Task: estimate the rev-vdW-DF2//r2SCAN+rVV10 result for the etch step *Zn + *OH + HF(g) + H2O(g) → *Zn-F + H2O(g) + H2O(g) (HF turning OH into H2O, with H2O as the proton's relay) on hydroxylated w-ZnO(0001), bridging OH 5.6 nm⁻² (periodic slab with a lateral area of 1.08 nm²) (remark: not checked against measurements; a better way to the gas may need less; other bonds change too; the polar slab has an unscreened field).
Answer: total desorption energy of the two gaseous products 2.37 eV

Q: What does rev-vdW-DF2//r2SCAN+rVV10 give for the etch step *Zn + *SH + HCl(g) + H2O(g) → *Zn-Cl + H2O(g) + H2S(g) (HCl turning SH into H2S, with H2O as the proton's relay) on zinc-blende ZnS(110) with one H2S per top Zn, two thirds intact and one third split into SH and H (lateral cell area of 1.22 nm²) (remark: not checked against measurements; includes a rearrangement after desorption; the reference surface relaxed to a lower form)?
A: The total desorption energy of both gaseous products is -0.05 eV.